r2SCAN with HSE06 band edges run on cubic Sr2CoTaO6 [Fm-3m] finished: p-type doping limit above the VBM = 1.61 eV, n-type doping limit below the CBM = 0.79 eV
r2SCAN with HSE06 band edges run on olivine-type MgAl2S4 finished: p-type doping limit above the VBM = 0.89 eV, n-type doping limit below the CBM = 0.82 eV
r2SCAN+rVV10 with HSE06 band edges run on orthorhombic PtOF2 [Pca2_1] finished: p-type doping limit above the VBM = 0.11 eV, n-type doping limit below the CBM = -0.22 eV
r2SCAN with HSE06 band edges run on AgGeSbO5 [C2/c] (remark: only lower bounds) finished: p-type doping limit above the VBM = 0.46 eV, n-type doping limit below the CBM = 0.12 eV
r2SCAN with HSE06 band edges run on orthorhombic NaCuTiS3 [Pnma] (remark: only lower bounds) finished: p-type doping limit above the VBM = -0.37 eV, n-type doping limit below the CBM = -0.29 eV
r2SCAN+rVV10 with HSE06 band edges run on monoclinic Ba2Sr3As4 [P2_1/c] finished: p-type doping limit above the VBM = -0.31 eV
r2SCAN+rVV10 with HSE06 band edges run on 3R-MoSeS finished: p-type doping limit above the VBM = -1.34 eV, n-type doping limit below the CBM = -0.76 eV
r2SCAN+rVV10 with HSE06 band edges run on tetragonal ordered Cd0.5Zn0.5Se [P-4m2] finished: p-type doping limit above the VBM = -0.31 eV, n-type doping limit below the CBM = -0.50 eV
r2SCAN with HSE06 band edges run on trigonal BaCu2SnS4 [P3_121] finished: p-type doping limit above the VBM = -0.08 eV, n-type doping limit below the CBM = 0.33 eV
r2SCAN+rVV10 with HSE06 band edges run on monoclinic LaSe2 [P2_1/c] finished: p-type doping limit above the VBM = -0.79 eV
r2SCAN+rVV10 with HSE06 band edges run on tetragonal ordered GaSb0.5As0.5 [I-42d] finished: p-type doping limit above the VBM = -0.88 eV, n-type doping limit below the CBM = -0.20 eV
r2SCAN with HSE06 band edges run on chalcopyrite MgSiP2 finished: p-type doping limit above the VBM = 0.28 eV, n-type doping limit below the CBM = -0.43 eV